trigonal calcium hafnium sulfide (CaHf$_{8}$S$_{16}$) (P-3m1) was studied in r2SCAN+rVV10, where its layer strain when freed equals 0.0 %, its layer spacing in the crystal equals 12.67 Å and its shortest contact between layers equals 3.63 Å.

Within r2SCAN with HSE06 band edges, substitutional vanadium on the gallium site in cubic gallium aluminum phosphide (GaAl$_{3}$P$_{4}$) (P-43m) (at the defect's most favorable μ limit) is found to have a formation energy with Fermi level at valence band top (charge +2) of 1.33 eV, a formation energy with Fermi level at valence band top (charge +1) of 1.24 eV, a formation energy with Fermi level at valence band top (charge 0) of 1.58 eV, a formation energy with Fermi level at valence band top (charge -1) of 3.63 eV and a formation energy with Fermi level at valence band top (charge -2) of 6.61 eV.

The (1 1 1) facet of monoclinic magnesium chromium sulfide (Mg$_{5}$CrS$_{6}$) (C2/m) (Mg$_{2}$S$_{2}$-terminated, with MgCrS$_{2}$ beneath) was studied in r²SCAN, where its outer atoms move out from slab middle (Mg) equals -0.21 Å and its outer atoms move out from slab middle (S) equals 0.07 Å.

Within HSE06, the (0 0 1) facet of monoclinic scandium aluminum nitride (ScAl$_{7}$N$_{8}$) (Cm) (Al$_{2}$N-terminated, with N beneath, from the bulk band edges) is found to have an ionization energy of 6.96 eV.